Calculated properties

Q: What does optB86b-vdW give for TaW17MoS35 [Cm] (remark: the magnetic order is undecided)?
A: The maximum local magnetic moment is 0.68 μ_B and the saturation magnetization is 0.01 T.

Q: What does r2SCAN give for tetragonal Ti2CuAu2 [I4/mmm, no. 139]?
A: The maximum local magnetic moment is 0.52 μ_B, the saturation magnetization is 0.00 T, the magnitude of the spin polarization at the Fermi level is 0.00 % and the energy advantage of parallel spin alignment over the best alternative arrangement is -15 meV per magnetic atom.